Q: What does r²SCAN+rVV10 give for monoclinic RbK₂Na₃Br₆ (space group #12)?
A: The first-neighbor distance r(Na–Br) is 2.97 Å, the first-neighbor distance r(K–Br) is 3.24 Å and the first-neighbor distance r(Rb–Br) is 3.31 Å.

Q: What does r²SCAN+rVV10 give for Ni5RhTe12 (space group C2/m)?
A: The first-neighbor distance r(Ni–Te) is 2.55 Å and the first-neighbor distance r(Rh–Te) is 2.64 Å.

Q: What does r²SCAN give for tetragonal ScTi₂Ni₃ (space group #123)?
A: The first-neighbor distance r(Ti–Ni) is 2.48 Å and the first-neighbor distance r(Sc–Ni) is 2.86 Å.

Task: estimate the r²SCAN result for hexagonal V₄SnC₂Se (space group #187).
Answer: first-neighbor distance r(V–C) 2.05 Å, first-neighbor distance r(V–Se) 2.56 Å and first-neighbor distance r(V–Sn) 2.90 Å